First-principles data

[hybrid DFT (HSE06)] monoclinic BaWO4 (barium tungsten oxide) [C2/c], Sb incorporated on the W sublattice (Sb_W), 1 in 4 (remark: doubtful: it includes the strain energy of another functional's geometry): substitution energy E_sub = 7.07 eV
[DFT (r2SCAN)] (100)-oriented tetragonal SrCoRuGe2 surface [I-4m2], 6.2 Å film: electron work function = 3.89 eV